{"formula": "vacuum-separated HfO2 (001) slab containing 4 cation planes and constructed from the non-centrosymmetric orthorhombic structure (space group Pca2_1)", "case": "polar axis c, with 2 H2O taken up on each face and 1 × (H⁺ taken off on the positive face and H⁺ added on the negative face) per 26 Å² cell", "xc": "r2SCAN+rVV10", "remark": "not checked against measurements; sensitive to the arrangement of H; the k-mesh can miss a band edge", "ionisation energy of the positively polarised face [eV]": 6.03, "E_vac − E_VBM at the negative polar surface [eV]": 5.47, "EA (positive polar face) [eV]": 1.20, "electron affinity χ of the negatively poled surface [eV]": 0.64, "calculated band gap Eg (counting any surface states) [eV]": 4.8}
{"formula": "β-phase Si3N4(0001) covered by 6.0 OH and 6.0 NH per nm²", "case": "tetrakis(tert-butoxo)hafnium adsorbed, 1.50 nm² cell, gas at 10 Pa", "xc": "transition-state theory on ωB97M-V//r2SCAN+rVV10", "remark": "not checked against measurements; the slab has a lower form", "log10(equilibrium coverage) of the molecularly adsorbed species at 250 °C, as a fraction of sites and with reactions neglected": -6.7}
{"formula": "gaseous Zr(OMe)3(SMe)", "xc": "PBE0-D3(BJ)", "r(Zr-O) between the central atom and the ligand [Å]": 1.909, "r(Zr-S) between the central atom and the ligand [Å]": 2.464, "central Zr atomic charge from intrinsic atomic orbitals [e]": 1.48, "q(Zr) of the central atom from Bader analysis [e]": 2.53}
{"formula": "non-crystalline In–Ga–Zn oxide with [In]:[Ga]:[Zn] = 3:2:1", "case": "H atom (of a hydroxyl; nearest O at 0.985 and 1.79 Å; its O has In at 2.09 Å (which has 5 O), In at 2.19 Å (6 O)) at interstitial H (charge +1; as a hydroxyl; nearest metals In at 2.5 Å, In at 2.7 Å, In at 2.7 Å, In at 2.9 Å and Ga at 2.9 Å)", "xc": "HSE06 on r2SCAN geometries", "remark": "such values missed their lab check, which had only other elements; a learned potential made the glass", "nuclear quadrupole coupling constant C_Q of ²H [MHz]": 0.235, "EFG asymmetry parameter η": 0.05}
{"formula": "gaseous WOCl", "case": "name: chlorooxotungsten", "xc": "CCSD(T)//ωB97X-D3(BJ)", "remark": "not checked against measurements; a ground state's spin is unsure", "EA (adiabatic) [eV]": 1.89, "vertical photodetachment energy of the anion [eV]": 1.97}
{"formula": "amorphous form of InGaZnO4", "case": "In atom (with a share of the trapped electrons; neighbours O at 2.15, 2.17, 2.27 and 2.35 Å; nearest metal Zn at 2.69 Å; 3.96 Å from the defect) at interstitial H (charge -1; as a hydroxyl; nearest metals Ga at 2.3 Å, Ga at 2.4 Å, Ga at 2.7 Å, Zn at 2.7 Å and Zn at 2.7 Å)", "xc": "LAK on r2SCAN geometries", "remark": "such values missed their lab check, which had only other elements; a learned potential made the glass; the structure isn't a minimum in HSE06; it may ionize in a larger cell; metals trap two of the electrons, and in HSE06 such forms are almost never as stable as charge +1; includes a lasting rearrangement of the glass", "C_Q(¹¹⁵In) [MHz]": -250, "EFG asymmetry parameter η": 0.69}
{"formula": "dissociative electron attachment to gas-phase Si(GeH3)F3 forming GeH3⁻ and SiF3", "xc": "r2SCAN-D4//ωB97X-D3(BJ)", "remark": "not checked against measurements", "minimum energy thermochemically required for the reaction at 0 K [eV]": 1.62}
{"formula": "GaAs", "case": "iron interstitial defect, charge +1, 3 unpaired electrons, no free-carrier scattering, 1e20 defects/cm³, 300 K, relaxation-time approximation", "xc": "PBEsol (partly with r2SCAN force constants) + T-matrix and Boltzmann transport", "remark": "the same calculation in r2SCAN missed its lab check on dopants that give free carriers; the defect's scattering is probably a little low; leaves out scattering by the defect's spin or reorientation; rough, as an atom is too loosely held to be harmonic; sensitive to a small gap between the defect's levels", "ν at 50% cumulative κL [THz]": 1.9, "phonon mean free path ℓ at which the normalised accumulated κ is 50% [nm]": 74}
{"formula": "amorphous SiO2 with 4.1 OH per nm²", "case": "reaction O-H* + SiH2(NEt2)2 → O-SiH(NEt2)2* + H2 (SiH2(NEt2)2 = bis(diethylamino)silane), 1.45 nm² cell", "xc": "ωB97M-V//r2SCAN+rVV10", "remark": "r2SCAN+rVV10 missed its lab check on barriers; one patch of a glass that a learned potential made; the slab has a lower form", "apparent barrier (transition state vs. separated reactants) [eV]": 0.34}
{"formula": "gas-phase dissociation TeMe(CF3) → Te(CF3) + CH3", "xc": "B2GP-PLYP-D3(BJ)//ωB97X-D3(BJ)", "remark": "not checked against measurements", "bond dissociation energy at 0 K [eV]": 2.28}
{"formula": "elementary step *SiIN(C(CH3)(NCH3))(CH3) → *SiN(C(CH3)(NCH3))(CH3) + *I over IrSi(011) (Si-terminated, cell with b < a < c)", "xc": "optB88-vdW//rev-vdW-DF2", "remark": "not checked against measurements", "ΔrE for separately adsorbed species [eV]": -0.05}
{"formula": "Si", "case": "pair made of boron at a substitutional site and a chromium interstitial defect, charge 0, spin 5/2, about C3v symmetry, nucleus: Si with 4 Si at 2.34 to 2.46 Å and 1 Cr at 2.48 Å, 2.48 Å from the atom with the most spin, mean of 3 alike", "xc": "PBEsol on HSE06 geometries", "remark": "the isotropic part lacks core polarization", "²⁹Si Fermi contact term [MHz]": 3.78, "anisotropic HF interaction constant b for ²⁹Si (defined by A∥ = a + 2b) [MHz]": -1.12}
{"formula": "K–Os pair (neutral atoms, isolated)", "case": "lowest electronic state found, spin-unrestricted", "xc": "scalar-relativistic r2SCAN", "⟨S²⟩ value at R = 2.2 Å": 3.80, "⟨S²⟩ value at R = 2.4 Å": 3.80}
{"formula": "4H-SiC(000-1), otherwise H-terminated", "case": "reaction C2H4(g) → C2H4* (addition to dangling bonds; one C atom bonds to each site) at two neighbouring top atoms (bare C and bare C), 0.98 nm² cell", "xc": "r2SCAN+rVV10", "remark": "not checked against measurements", "reaction energy relative to the separated reactants [eV]": -3.54}
{"formula": "a free-standing (010) film of 6 cation layers cut from polar orthorhombic (Pca21) ZrO2", "case": "polar axis c, with 2 NH3 taken up on each face per 27 Å² cell", "xc": "one-shot HSE06 on r2SCAN+rVV10 orbitals and geometries", "remark": "not checked against measurements; sensitive to the arrangement of H; the k-mesh can miss a band edge", "mean ionization potential (IP) of the top and bottom surfaces [eV]": 5.58, "mean of the top- and bottom-surface EAs [eV]": 0.43, "calculated band gap Eg (counting any surface states) [eV]": 5.1}
{"formula": "Ni(acac)2 adsorbed on Al/Ni-terminated NiAl(110) precovered with 12.2 Al per nm²", "case": "1.64 nm² cell, acac: acetylacetonate", "xc": "rev-vdW-DF2", "remark": "this method missed its lab check on clean surfaces; an adsorbed state may be short-lived", "E_ads (negative if bound) [eV]": -3.26}
{"formula": "TiN", "sg": "Fm-3m", "case": "free-standing 1.1 nm thick (111) film, 9 atomic layers, both faces Ti-terminated, 300 K, current along [10-1]", "xc": "RPBE on rescaled r2SCAN geometries", "remark": "not checked against measurements", "ballistic conductance normalised to width [G₀/nm]": 9.59, "ballistic conductance per unit cross-sectional area [×10¹⁵ S/m²]": 0.669, "per-area ballistic conductance ratio (G/A)/(G/A)_bulk": 0.544, "σ/σ_bulk (same constant τ)": 0.201, "relative contribution of the majority spin channel to the total ballistic conductance [%]": 46}
{"formula": "thermally activated (plasma-free) ALD of TaSi2 on TaSi2(10-12) with Si termination, half-cycles in the order TaCl5, SiH3Cl", "case": "doses: 10 Pa for 2 s then 100 Pa for 10 s, with 5 s purges", "xc": "a mean-field microkinetic model on rev-vdW-DF2 (worse than guessing on published processes)", "remark": "this model missed its lab check; some by-products' volatility is assumed; saturation is unsure, as dense layers rebuild the surface; self-limited growth; the amount may depend on the film's assumed reach", "net areal density of Si atoms added per cycle at 400 °C [atoms/nm²]": 6.1, "net areal density of Ta atoms added per cycle at 400 °C [atoms/nm²]": 3.0}
{"formula": "Si3Ge:Bi (P-4m2, 4.17% of Si sites, [Bi] = 1.5×10²¹ cm⁻³)", "case": "ordered alloy, periodic array of neutral dopants, site beside 2 Si and 2 Ge, at the undoped r2SCAN lattice, a competing form, moved to the site beside 4 Si, site symmetry -42m", "xc": "r²SCAN", "remark": "not checked against measurements", "energy relative to the preferred form with site symmetry mm2 [eV]": 0.17, "⟨dNN⟩ around Bi [Å]": 2.630, "Bi off-centering distance [Å]": 0.00}
{"formula": "a shorted capacitor of tetragonal (P4mm) BaTiO3 (001) between Al(001) electrodes", "case": "16 cation planes thick, ending in TiO2 below and BaO above, fcc Al strained to fit the film, abrupt single-domain model, polarized toward the top interface, polarity named as it started", "xc": "r2SCAN+rVV10", "remark": "not checked against measurements; the film lost most of its polarization as it relaxed; an electrode reconstructed; carriers spilled into the film in r2SCAN+rVV10, so barriers and fields reflect a pinned band edge, not the interface; rough, as the potential in the film isn't linear", "electric displacement field at the center of the film [μC/cm2]": -1.1}
{"formula": "amorphous SiN:H containing 20 at.% hydrogen (modeled as Si44N62H26)", "case": "one NH3 molecule, at one cell's bottleneck, in a ring of 6 Si and 6 N atoms, centred 0.63 Å from the nearest atom of the undisturbed glass, closest contact H to N 1.76 Å", "xc": "r2SCAN+rVV10", "remark": "the glass is a bond-switching model; for the intact gas, which may also react with the glass", "site-to-site jump distance across the barrier [Å]": 2.3, "maximum net displacement of a glass atom in the jump over the barrier [Å]": 1.2, "activation energy for that single hop out of the shallower well (coarser computational settings) [eV]": 0.05, "saddle-point energy of that single hop relative to its lower-energy endpoint (lower-precision settings) [eV]": 1.36}
{"formula": "otherwise H-covered Ge(110)", "case": "band of the antisymmetric deformation of SiH3 bonded to Ge (2 modes per cell) at the reacting site after the step SiH4(g) → SiH3* + H* (at two bonded surface atoms (bare Ge and bare Ge)), 1.4 nm² cell", "xc": "GGA-PBEsol", "remark": "not checked against measurements; the product may have lower forms", "IIR per cell (E ⊥ surface) [km/mol]": 5.0}
{"formula": "gas-phase reaction MoOI2 → MoI2 + O", "xc": "rev-vdW-DF2//PBE0-D3(BJ)", "remark": "not checked against measurements", "heat of reaction, ΔH, at 298 K [kJ mol⁻¹]": 717.6}
{"formula": "Zn at the Σ9 (221)[1-10] symmetric tilt grain boundary in bcc Mo", "case": "1.12 solute atoms per nm²", "xc": "RPBE", "remark": "the same calculation in r2SCAN missed its lab check", "segregation energy at the most stable site, relative to the most stable site in bulk Mo (negative = bound) [eV]": -0.82}
{"formula": "O vacancy with 2 added H atoms near the amorphous Al2O3/amorphous InGaZn4O7 interface", "case": "0.1 Å into the amorphous Al2O3 from interface 1", "xc": "r²SCAN", "remark": "one site in one model; a nearby site is lower; a lower state of another sort isn't counted; a lower structure may be missing; not checked against measurements", "energy required to remove 2 H as free atoms, with the charge staying at +2 [eV]": 5.58, "total binding energy with respect to 2 isolated H atoms (positive = stable), Fermi level at the a-InGaZn4O7 conduction band edge [eV]": 5.58}
{"formula": "amorphous Ga2O3", "case": "Ga atom (bonded to 4 O; 3.82 Å from the defect) at an O vacancy holding two H (charge 0; as two H on metals; the missing O was bonded to 3 Ga; nearest metals Ga at 1.8 Å, Ga at 1.8 Å, Ga at 2.5 Å, Ga at 3.1 Å and Ga at 3.5 Å)", "xc": "r²SCAN", "remark": "not checked against measurements; a learned potential made the glass; with the core hole its sign may differ", "Ga 1s XPS binding energy shift (initial-state approximation) referenced to the mean of all Ga sites in the defect-free film [eV]": -0.16, "Ga 1s binding energy shift in the initial-state approximation, relative to the same atom without the defect [eV]": -0.12}
{"formula": "NiSi(010) (clean surface, Pnma indexing, b = shortest axis)", "case": "C atom (in CH3; bonded to 3 H, and to Si of the surface; 1.5 Å above the adsorbate-free surface's top heavy atom) of reacted GaMe3 (split into CH3Ga (on Ni and Si) and 2 × CH3 (on Si)), coverage 0.89 per nm²", "xc": "PBEsol ΔSCF on r2SCAN+rVV10 geometries", "remark": "not checked against measurements; the thin slab distorts; the surface is metastable, as it has a lower form; other products may be lower", "shift in carbon 1s binding energy from that of carbon bonded to 3 H and Ga in trimethylgallium vapour, on adding the work function of the surface without the adsorbate [eV]": -1.19}
{"formula": "gaseous SiH3CH2CHCH2", "xc": "ωB97X-D3(BJ)", "net dipole moment [D]": 0.57}
{"formula": "a-Al2O3 (7.2 F/nm²)", "case": "N atom (bonded to H and 2 C, and to Al of the surface) of intact adsorbed HNMe2, coverage 0.90 per nm²", "xc": "r2SCAN+rVV10", "remark": "one small patch, and a learned potential made the glass; the surface is metastable, as it has a lower form", "N–H bond length [Å]": 1.02, "shortest N–C bond length [Å]": 1.48, "max. N-C bond distance [Å]": 1.49, "nitrogen–aluminum bond distance to the surface [Å]": 2.01, "vertical distance above the highest heavy atom of the adsorbate-free surface [Å]": 0.3}
{"formula": "Si-H bond cleavage in Si(GeH3)2F-H (SiGe cluster model) by aqueous OH⁻", "case": "3 further explicit waters, etchant at 1 mol/L, associative path", "xc": "ωB97M-V/SMD//B3LYP-D4", "remark": "this method missed its lab check", "ΔE_elec of the reactant complex vs. separated reactants [kJ mol⁻¹]": -26.1, "electronic energy ΔE of transition state 1 (2 hydrogen transfers and Si–O bond formation) referenced to the free reactants [kJ mol⁻¹]": -25.4, "electronic energy of the adduct intermediate relative to the separated reactants [kJ mol⁻¹]": -100.4, "electronic energy of the second transition state relative to the separated reactants (Si-H breaks and 2 H transfers) [kJ/mol]": -23.5, "electronic energy of the post-reaction complex with respect to the separated reactants [kJ mol⁻¹]": -138.1}
{"formula": "extra indium atom in organosilicate glass (SiCOH) in which every Si bears one methyl group", "case": "charge +1, mean over cells", "xc": "r²SCAN", "remark": "not checked against measurements; the glass is a bond-switching model", "diffusion barrier for 10 Å of travel starting at the global-minimum site [eV]": 0.87}
{"formula": "gas-phase dissociative electron attachment e⁻ + GaMe(CF3) → GaMe + CF3⁻", "xc": "ωB97M-V//ωB97X-D3(BJ)", "remark": "not checked against measurements", "minimum energy thermochemically required for the reaction at 0 K [eV]": -0.39}